Computed values

The (001) surface of Ti2Ga2Al5 [I4/mmm] was studied in the study of adsorption in HSE06+D4 (starting from r2SCAN's structures), where its ΔE_ads of Cl (HSE06-D4) equals -1.23 eV.

Within the study of adsorption in HSE06+D4 (starting from r2SCAN's structures), the (11-20) surface of Pt2TiAl [P63/mmc] is found to have a ΔE_ads of Cl (HSE06-D4) of -2.21 eV.

The (0001) surface of Mg4Ti3N4 [P-3m1] was studied in the study of adsorption in HSE06+D4 (starting from r2SCAN's structures), where its ΔE_ads of Cl (HSE06-D4) equals -2.38 eV, its HSE06-D4 adsorption energy of OH equals -2.24 eV and its chlorine adsorption energy minus OH adsorption energy from HSE06 with the D4 dispersion correction equals -0.14 eV.

The (0001) surface of Mg4Ti3N6 [R-3m] was studied in the study of adsorption in HSE06+D4 (starting from r2SCAN's structures), where its ΔE_ads of Cl (HSE06-D4) equals -2.21 eV, its HSE06-D4 adsorption energy of OH equals -2.21 eV and its chlorine adsorption energy minus OH adsorption energy from HSE06 with the D4 dispersion correction equals 0.00 eV.

Within the study of adsorption in HSE06+D4 (starting from r2SCAN's structures), the (111) surface of Ta3Cr3C [Fd-3m] is found to have a ΔE_ads of Cl (HSE06-D4) of -3.26 eV, a HSE06-D4 adsorption energy of OH of -2.75 eV and a chlorine adsorption energy minus OH adsorption energy from HSE06 with the D4 dispersion correction of -0.51 eV.

Within the study of adsorption in HSE06+D4 (starting from r2SCAN's structures), the (0001) surface of Mg2Zn [P-3] is found to have a ΔE_ads of Cl (HSE06-D4) of -1.74 eV.

Within the study of adsorption in HSE06+D4 (starting from r2SCAN's structures), the (10-14) surface of ZnAl [R-3m] is found to have a ΔE_ads of Cl (HSE06-D4) of -1.36 eV.

The (10-11) surface of CoNi3As8 [R-3] was studied in the study of adsorption in HSE06+D4 (starting from r2SCAN's structures) (remark: on one of two sides that nearly tie), where its ΔE_ads of Cl (HSE06-D4) equals -0.87 eV.